{"compound": "H_i near the a-HfO2/a-In2O3 interface", "system": "depth of 0.9 Å in amorphous HfO2 from interface 2, 1 O neighbor(s) in charge state +1, 2 In neighbor(s) in charge state -1", "method": "HISS", "remark": "one site in one model; one charge is only metastable; not converged with the cell's size; the same calculation in HSE06 missed its lab check", "(+1/-1) charge transition level above the a-In2O3 VBM [eV]": 4.53}